Calculated properties

Q: What does r2SCAN give for orthorhombic TaOS [Cmmm] (on the lattice of TaOSe)?
A: The density of states within about 0.2 eV of the Fermi level is 0.426 states/eV per atom.

Task: estimate the optB88-vdW result for AgCrSeTe [R3m] (-1.5% biaxial strain in the (0001) plane).
Answer: density of states within about 0.2 eV of the Fermi level 0.477 states/eV per atom, mean Fermi velocity 3.501 10⁵ m/s, spin polarisation near the Fermi level 97.55 %, largest spin moment on one atom 3.171 μB, energy relative to the unstrained cell 2.216 meV/atom and mean in-plane stress, positive in tension -0.810 GPa